Calculated properties

r2SCAN+rVV10 predicts that an isolated Au adatom on Ir(111) has a shortest distance to an Ir atom at the transition state of the lowest-barrier hop of 2.61 angstrom, an adatom height at the transition state of the easiest hop, relative to the clean surface's outermost atom of 2.21 angstrom, a Bader charge at the transition state of the lowest-barrier hop of -0.07 e and a size of the adatom's Hirshfeld spin moment at the activated state of the easiest hop of 0.00 μB.